First-principles data

| Crystal | Case | Functional | Remark | Ga 1s binding energy shift in the initial-state approximation, relative to the Ga mean in the pristine film [eV] | Initial-state gallium 1s core-electron binding energy minus that of the same atom without the defect [eV] |
|---|---|---|---|---|---|
| amorphous InGaZnO4 of low density (5.53 g/cm³) | Ga atom (bonded to 4 O; 3.96 Å from the defect) at an O vacancy holding one H (charge -1; as H on metal; the missing O was bonded to 3 In and 1 Zn; nearest metals In at 1.7 Å, Zn at 2.0 Å, In at 2.5 Å, In at 2.7 Å and In at 2.8 Å) | r²SCAN | not checked against measurements; a learned potential made the glass; it may ionize in a larger cell; metals trap two of the electrons, and in HSE06 such forms are almost never as stable as charge +1; without the cell's charged background, about 0.2 eV higher per unit of positive charge; with the core hole its sign may differ | -0.04 | -0.01 |
| amorphous Ga2O3 | Ga atom (bonded to 5 O; 3.76 Å from the defect) at interstitial H (charge -1; as H on metal; nearest metals Ga at 1.6 Å, Ga at 2.5 Å, Ga at 2.6 Å, Ga at 2.8 Å and Ga at 3.7 Å) | r²SCAN | not checked against measurements; a learned potential made the glass; usually not the lowest form at this charge; includes a lasting rearrangement of the glass; without the cell's charged background, about 0.2 eV higher per unit of positive charge; with the core hole its sign may differ | -0.32 | -0.44 |